Crystal, Case, Functional, Remark, Result
"single layer of MoS2, modified by S→F substitution at 2.9 per nm²", "recoil ejection of Mo from the surface, kick along the outward normal to the Mo atom, which has 3 Mo-S and 3 Mo-F bonds to the surface and lies 1.51 Å below the highest atom, 1.40 nm² cell at 0 K", r2SCAN molecular dynamics, "not checked against measurements; may be off, as the trajectory didn't conserve energy well; it probably has to squeeze past another atom", critical recoil energy for the Mo to be ejected as MoF2 9.27 eV
"initially bare amorphous HfO2, with O replaced by 2 F at 2.5 per nm²", "recoil ejection of HfF from the surface, kick along the outward normal to the group HfF as a whole, which has 2 Hf-O and 2 Hf-F bonds to the surface and whose Hf lies 1.83 Å below the highest atom, 1.19 nm² cell at 0 K", r2SCAN molecular dynamics, "not checked against measurements; it probably comes clear as an ion, and the cost of making it neutral is counted; may be off, as the trajectory didn't conserve energy well; a learned potential made the glass; the threshold for a recoil of one of its atoms alone could be quite different", critical recoil energy for the Hf to be ejected as HfF3O 16.6 eV